Relaxed structures from a DFT study of OH adsorbed on Mo(110) precovered with 6.2 I per nm²

They can include metastable forms and reference structures, such as a clean host or a free molecule. Learned potentials proposed many of the starting structures, and made any amorphous part.

A slab (HI7Mo64O), relaxed in rev-vdW-DF2 with the first 32 atoms held:
73
Lattice="10.9074 0 0 -3.6358 10.2836 0 0 0 22.5" pbc="T T F"
Mo 0 0 6
Mo 2.727 0 6
Mo 5.454 0 6
Mo 8.181 0 6
Mo -0.909 2.571 6
Mo 1.818 2.571 6
Mo 4.545 2.571 6
Mo 7.272 2.571 6
Mo -1.818 5.142 6
Mo 0.909 5.142 6
Mo 3.636 5.142 6
Mo 6.363 5.142 6
Mo -2.727 7.713 6
Mo 0 7.713 6
Mo 2.727 7.713 6
Mo 5.454 7.713 6
Mo 0.909 1.285 8.226
Mo 3.636 1.285 8.226
Mo 6.363 1.285 8.226
Mo 9.089 1.285 8.226
Mo 0 3.856 8.226
Mo 2.727 3.856 8.226
Mo 5.454 3.856 8.226
Mo 8.181 3.856 8.226
Mo -0.909 6.427 8.226
Mo 1.818 6.427 8.226
Mo 4.545 6.427 8.226
Mo 7.272 6.427 8.226
Mo -1.818 8.998 8.226
Mo 0.909 8.998 8.226
Mo 3.636 8.998 8.226
Mo 6.363 8.998 8.226
Mo 4.564 2.552 10.435
Mo 6.358 5.145 10.447
Mo -2.703 7.701 10.435
Mo 2.7 7.731 10.445
Mo 2.717 0.007 10.463
Mo 1.818 2.574 10.476
Mo 7.273 2.562 10.46
Mo 9.985 2.581 10.45
Mo -1.809 5.144 10.46
Mo 0.92 5.137 10.469
Mo 3.64 5.151 10.48
Mo 0.002 7.71 10.464
Mo 5.447 7.706 10.48
Mo 1.821 10.282 10.464
Mo 4.552 10.275 10.469
Mo 7.269 10.282 10.476
Mo 2.813 3.802 12.549
Mo 8.183 3.854 12.524
Mo 6.443 8.935 12.549
Mo 0.865 9.029 12.541
Mo 0.84 1.334 12.557
Mo 6.39 1.274 12.556
Mo -0.89 6.405 12.556
Mo 4.462 6.486 12.562
Mo 3.651 1.294 12.738
Mo 5.459 3.86 12.729
Mo 7.27 6.42 12.729
Mo -1.821 8.98 12.738
Mo 9.092 1.274 12.761
Mo 0.011 3.857 12.761
Mo 1.838 6.434 12.763
Mo 3.636 8.976 12.763
O 5.693 5.616 14.06
I 1.927 0.565 14.975
I 5.413 2.165 15.026
I 9.19 3.142 15.001
I 1.819 4.568 15.001
H 5.636 5.657 15.034
I -2.056 7.029 15.026
I 1.822 8.352 15.019
I 5.389 9.617 15.001

A slab (HI7Mo64O), relaxed in rev-vdW-DF2 with the first 32 atoms held:
73
Lattice="10.9074 0 0 -3.6358 10.2836 0 0 0 22.5" pbc="T T F"
Mo 0 0 6
Mo 2.727 0 6
Mo 5.454 0 6
Mo 8.181 0 6
Mo -0.909 2.571 6
Mo 1.818 2.571 6
Mo 4.545 2.571 6
Mo 7.272 2.571 6
Mo -1.818 5.142 6
Mo 0.909 5.142 6
Mo 3.636 5.142 6
Mo 6.363 5.142 6
Mo -2.727 7.713 6
Mo 0 7.713 6
Mo 2.727 7.713 6
Mo 5.454 7.713 6
Mo 0.909 1.285 8.226
Mo 3.636 1.285 8.226
Mo 6.363 1.285 8.226
Mo 9.089 1.285 8.226
Mo 0 3.856 8.226
Mo 2.727 3.856 8.226
Mo 5.454 3.856 8.226
Mo 8.181 3.856 8.226
Mo -0.909 6.427 8.226
Mo 1.818 6.427 8.226
Mo 4.545 6.427 8.226
Mo 7.272 6.427 8.226
Mo -1.818 8.998 8.226
Mo 0.909 8.998 8.226
Mo 3.636 8.998 8.226
Mo 6.363 8.998 8.226
Mo 9.067 5.154 10.429
Mo 0.005 7.708 10.444
Mo 2.725 0.003 10.468
Mo 5.442 0.008 10.455
Mo 1.805 2.577 10.457
Mo 4.544 2.571 10.465
Mo 7.293 2.558 10.451
Mo 9.994 2.571 10.47
Mo 0.928 5.127 10.459
Mo 3.649 5.131 10.458
Mo 6.376 5.154 10.485
Mo 2.728 7.706 10.471
Mo 5.442 7.722 10.465
Mo 8.16 7.724 10.456
Mo -3.625 10.276 10.462
Mo 4.547 10.276 10.471
Mo 9.129 1.251 12.545
Mo 5.504 3.794 12.526
Mo -0.089 3.913 12.54
Mo 3.578 1.317 12.551
Mo 1.872 6.397 12.575
Mo 7.257 6.441 12.617
Mo -0.873 6.476 12.579
Mo -1.787 8.965 12.552
Mo 3.569 9.032 12.559
Mo 6.381 1.289 12.747
Mo 0.908 8.998 12.739
Mo 0.909 1.279 12.751
Mo 2.728 3.861 12.759
Mo 8.2 3.896 12.791
Mo 4.543 6.42 12.756
Mo 6.37 8.957 12.757
O 7.752 5.357 14.341
H 8.546 5.601 14.86
I 4.657 0.552 14.978
I 8.15 2.079 15.009
I 0.987 3.155 14.962
I 4.513 4.533 14.976
I 0.549 7.038 14.979
I 4.569 8.299 15.002
I -2.81 9.647 15.014

A slab (HI7Mo64O), relaxed in rev-vdW-DF2 with the first 32 atoms held:
73
Lattice="10.9074 0 0 -3.6358 10.2836 0 0 0 22.5" pbc="T T F"
Mo 0 0 6
Mo 2.727 0 6
Mo 5.454 0 6
Mo 8.181 0 6
Mo -0.909 2.571 6
Mo 1.818 2.571 6
Mo 4.545 2.571 6
Mo 7.272 2.571 6
Mo -1.818 5.142 6
Mo 0.909 5.142 6
Mo 3.636 5.142 6
Mo 6.363 5.142 6
Mo -2.727 7.713 6
Mo 0 7.713 6
Mo 2.727 7.713 6
Mo 5.454 7.713 6
Mo 0.909 1.285 8.226
Mo 3.636 1.285 8.226
Mo 6.363 1.285 8.226
Mo 9.089 1.285 8.226
Mo 0 3.856 8.226
Mo 2.727 3.856 8.226
Mo 5.454 3.856 8.226
Mo 8.181 3.856 8.226
Mo -0.909 6.427 8.226
Mo 1.818 6.427 8.226
Mo 4.545 6.427 8.226
Mo 7.272 6.427 8.226
Mo -1.818 8.998 8.226
Mo 0.909 8.998 8.226
Mo 3.636 8.998 8.226
Mo 6.363 8.998 8.226
Mo 4.544 2.575 10.431
Mo 7.266 2.558 10.427
Mo 6.374 5.146 10.418
Mo 0.001 7.727 10.44
Mo 2.727 7.721 10.45
Mo 8.17 0.012 10.452
Mo -0.909 2.568 10.467
Mo 1.803 2.589 10.502
Mo -1.813 5.131 10.453
Mo 0.907 5.138 10.483
Mo 3.622 5.149 10.489
Mo 5.45 7.709 10.476
Mo 8.167 7.708 10.482
Mo -3.634 10.279 10.454
Mo -0.904 10.278 10.468
Mo 1.817 10.281 10.466
Mo 6.329 1.321 12.541
Mo 8.133 3.877 12.529
Mo -0.937 6.451 12.531
Mo 0.934 1.237 12.58
Mo 2.763 3.827 12.614
Mo 5.452 3.858 12.62
Mo 4.637 6.389 12.579
Mo 0.943 8.943 12.579
Mo 6.308 9.06 12.56
Mo 3.62 1.306 12.709
Mo 9.096 1.275 12.683
Mo 1.782 6.52 12.688
Mo -1.837 9.011 12.74
Mo 3.633 9.004 12.727
Mo -0.114 3.794 12.838
Mo 7.268 6.446 12.756
O 1.444 4.782 13.97
H 1.593 4.715 14.935
I 9.05 5.125 14.888
I 7.412 0.657 14.984
I 4.203 3.177 15.035
I 3.438 7.162 14.997
I 7.181 8.288 15.034
I -0.132 9.682 14.996
I 0.137 1.942 15.126

A slab (HI7Mo64O), relaxed in rev-vdW-DF2 with the first 32 atoms held:
73
Lattice="10.9074 0 0 -3.6358 10.2836 0 0 0 22.5" pbc="T T F"
Mo 0 0 6
Mo 2.727 0 6
Mo 5.454 0 6
Mo 8.181 0 6
Mo -0.909 2.571 6
Mo 1.818 2.571 6
Mo 4.545 2.571 6
Mo 7.272 2.571 6
Mo -1.818 5.142 6
Mo 0.909 5.142 6
Mo 3.636 5.142 6
Mo 6.363 5.142 6
Mo -2.727 7.713 6
Mo 0 7.713 6
Mo 2.727 7.713 6
Mo 5.454 7.713 6
Mo 0.909 1.285 8.226
Mo 3.636 1.285 8.226
Mo 6.363 1.285 8.226
Mo 9.089 1.285 8.226
Mo 0 3.856 8.226
Mo 2.727 3.856 8.226
Mo 5.454 3.856 8.226
Mo 8.181 3.856 8.226
Mo -0.909 6.427 8.226
Mo 1.818 6.427 8.226
Mo 4.545 6.427 8.226
Mo 7.272 6.427 8.226
Mo -1.818 8.998 8.226
Mo 0.909 8.998 8.226
Mo 3.636 8.998 8.226
Mo 6.363 8.998 8.226
Mo 7.263 2.571 10.442
Mo -1.8 5.129 10.449
Mo -0.001 7.718 10.444
Mo 1.851 10.261 10.424
Mo 2.707 0.013 10.46
Mo 10.896 0.013 10.457
Mo -0.903 2.57 10.471
Mo 1.828 2.566 10.451
Mo 4.527 2.583 10.459
Mo 0.913 5.14 10.471
Mo 3.62 5.148 10.458
Mo 6.36 5.145 10.47
Mo 2.747 7.712 10.46
Mo 5.438 7.722 10.505
Mo 8.176 7.714 10.469
Mo 4.554 10.267 10.454
Mo 3.707 1.231 12.516
Mo 9.04 1.31 12.548
Mo 0.05 3.821 12.548
Mo 6.394 1.299 12.6
Mo 5.411 3.897 12.573
Mo 7.352 6.371 12.566
Mo 1.791 6.457 12.563
Mo -1.872 9.021 12.575
Mo 0.9 8.957 12.594
Mo 8.165 3.845 12.747
Mo -0.903 6.444 12.743
Mo 4.532 6.429 12.72
Mo 6.36 9.008 12.726
Mo 0.907 1.274 12.762
Mo 2.735 3.858 12.751
Mo 3.559 9.045 12.796
O 3.478 9.19 14.733
I 10.068 0.607 14.989
I 2.666 1.966 14.955
I 6.443 2.865 14.965
I -1.053 4.596 14.963
I 2.77 5.709 15.039
I 6.299 7.116 14.97
I -0.555 8.393 14.974
H 2.882 8.588 15.219

A slab (HI7Mo64O), relaxed in rev-vdW-DF2 with the first 32 atoms held:
73
Lattice="10.9074 0 0 -3.6358 10.2836 0 0 0 22.5" pbc="T T F"
Mo 0 0 6
Mo 2.727 0 6
Mo 5.454 0 6
Mo 8.181 0 6
Mo -0.909 2.571 6
Mo 1.818 2.571 6
Mo 4.545 2.571 6
Mo 7.272 2.571 6
Mo -1.818 5.142 6
Mo 0.909 5.142 6
Mo 3.636 5.142 6
Mo 6.363 5.142 6
Mo -2.727 7.713 6
Mo 0 7.713 6
Mo 2.727 7.713 6
Mo 5.454 7.713 6
Mo 0.909 1.285 8.226
Mo 3.636 1.285 8.226
Mo 6.363 1.285 8.226
Mo 9.089 1.285 8.226
Mo 0 3.856 8.226
Mo 2.727 3.856 8.226
Mo 5.454 3.856 8.226
Mo 8.181 3.856 8.226
Mo -0.909 6.427 8.226
Mo 1.818 6.427 8.226
Mo 4.545 6.427 8.226
Mo 7.272 6.427 8.226
Mo -1.818 8.998 8.226
Mo 0.909 8.998 8.226
Mo 3.636 8.998 8.226
Mo 6.363 8.998 8.226
Mo 2.721 0.005 10.444
Mo 4.567 2.559 10.43
Mo -0.001 0.007 10.471
Mo 1.798 2.586 10.459
Mo 7.258 2.559 10.485
Mo 9.985 2.582 10.458
Mo -1.817 5.141 10.466
Mo 0.921 5.135 10.457
Mo 3.64 5.142 10.47
Mo 6.341 5.156 10.451
Mo -2.715 7.705 10.456
Mo 0.002 7.71 10.468
Mo 2.715 7.72 10.462
Mo 5.451 7.72 10.471
Mo 1.839 10.272 10.456
Mo 4.557 10.275 10.465
Mo 2.815 3.8 12.54
Mo 8.129 3.92 12.527
Mo 4.505 6.462 12.545
Mo 3.6 1.236 12.579
Mo 0.856 1.315 12.575
Mo 6.377 1.272 12.617
Mo -0.851 6.396 12.551
Mo 0.877 9.031 12.552
Mo 6.429 8.965 12.559
Mo 7.253 6.423 12.748
Mo -1.817 8.998 12.739
Mo 9.091 1.293 12.756
Mo 5.434 3.818 12.793
Mo -0.002 3.85 12.76
Mo 1.816 6.434 12.751
Mo 3.629 9.039 12.757
O 5.877 2.353 14.342
H 5.083 2.109 14.86
I 2.177 0.675 14.979
I 9.121 3.179 14.976
I 1.739 4.557 14.963
I 5.484 5.635 15.009
I -1.929 7.16 14.979
I 1.902 8.35 15.012
I 5.43 9.696 15.002
